## Nb2Ru3Ge2 (R3m)
r2SCAN results
E(VB) − E(VB−1): 0.00 eV

## CrIn2Rh4Sc (P4/mmm)
r2SCAN results
ρλ product along the least favorable axis: 49.9 ×10⁻¹⁶ Ω m²

## CoLa3Sn (P-1)
r2SCAN results
elastic tensor component C11: 73.4 GPa
elastic tensor component C12: 28.1 GPa
elastic tensor component C13: 33.2 GPa
elastic tensor component C22: 80.8 GPa
elastic tensor component C23: 32.5 GPa
elastic tensor component C33: 65.5 GPa

## Ge3La2Rh (P6/mmm)
r2SCAN results
remark: metallic, and in good metals electrons carry most of the heat
ratio of bulk modulus to shear modulus: 1.71
longitudinal sound velocity: 4.67 km/s
shear-wave speed cs: 2.68 km/s
mean acoustic wave velocity: 2.97 km/s
Debye temp.: 312 K
minimum lattice contribution to the thermal conductivity: 0.69 W/m·K

## CsPdRbSe2 (Imm2)
r2SCAN + SOC results
spin-splitting energy ΔE (VB): 0.00 meV
spin-splitting parameter α of the valence band: 0.13 eV Å
conduction-band spin splitting: 7 meV

## NaSTeY (R3m)
r2SCAN+rVV10 results
4d orbital population per Y atom (occupied states): 1.8
5s orbital population per Te atom (occupied states): 1.7
band center ε_5s − E_VBM of occupied Te states: -10.28 eV
5p orbital population per Te atom (occupied states): 4.8
band center ε_5p − E_VBM of occupied Te states: -1.78 eV
3p orbital population per S atom (occupied states): 4.9

## GdKNaO5Ta (P4/nmm)
r2SCAN results
effective density of states at the valence band edge at 300 K: 5.9e+19 cm^-3
valence-band separation Ev1 − Ev2 within the VBM spin channel: 0.62 eV
depth of the opposite-spin valence-band top below the VBM: 0.57 eV

## CaMg4 (Immm)
r2SCAN results
real part of the relative permittivity at 633 nm: -20
imaginary permittivity ε″ at 633 nm: 15

## Na2Ir(OH)6 (P-1)
r2SCAN+rVV10 results
mean Na Bader volume: 7.9 Å3
mean Ir Bader volume: 12.6 Å3
mean O Bader volume: 15.1 Å3
mean H Bader volume: 2.4 Å3

## Gd3LaO16V4 (C222)
r2SCAN results
first-neighbor distance r(V–O): 1.71 Å
first-neighbor distance r(Gd–O): 2.33 Å
first-neighbor distance r(La–O): 2.44 Å

## CrCuSe4Sn (Imma)
r2SCAN results
E_form: -0.57 eV/atom

## MgMoRh6 (P4/mmm)
r2SCAN results
volume: 14.1 Å³ per atom

## Fe3Nb2Si (P6_3/mmc)
r2SCAN results
4d orbital population per Nb atom (occupied states): 4.4
barycentre of the filled part of the Nb 4d band referenced to the Fermi energy: -2.40 eV
3d orbital population per Fe atom (occupied states): 6.7
barycentre of the filled part of the Fe 3d band referenced to the Fermi energy: -2.72 eV
3p orbital population per Si atom (occupied states): 3.1
barycentre of the filled part of the Si 3p band referenced to the Fermi energy: -4.11 eV

## Ba2CeCu2S5 (C2/m)
r2SCAN results
volume: 23.5 Å³ per atom

## AgS4Te2 (C2/m)
r2SCAN+rVV10 results
ratio of bulk modulus to shear modulus: 3.64
longitudinal sound velocity: 3.30 km/s
shear-wave speed cs: 1.48 km/s
mean acoustic wave velocity: 1.67 km/s
Debye temp.: 168 K
minimum lattice contribution to the thermal conductivity: 0.40 W/m·K

## BiNi4Sb12 (Im-3)
r2SCAN results
mean Bader charge on nickel atoms: -0.21 e
mean Bader charge on bismuth atoms: 0.13 e
mean Bader charge on antimony atoms: 0.06 e